Niobium replacing lead (Nb_Pb) in lead zirconate (PbZrO3) (Pbam, no. 55) (Wyckoff position 4h, coordinated by 8 O at 2.73 Å on average) was studied in HSE06 hybrid DFT, where its d_min(Nb–O), q = -5 equals 2.18 Å and its Nb displacement from the ideal lattice site, charge state -5 equals 1.41 Å.
Nb on La's site in cubic La2O3 (Ia-3) (on the 24d site with 6 O neighbours at a mean 2.45 Å) was studied in DD-RSH-CAM, where its d_min(Nb–O), q = +2 equals 1.93 Å, its Nb displacement from the ideal lattice site, charge state +2 equals 0.01 Å, its d_min(Nb–O), q = +1 equals 1.97 Å, its Nb displacement from the ideal lattice site, charge state +1 equals 0.01 Å, its d_min(Nb–O), q = 0 equals 1.91 Å and its Nb displacement from the ideal lattice site, charge state 0 equals 0.80 Å.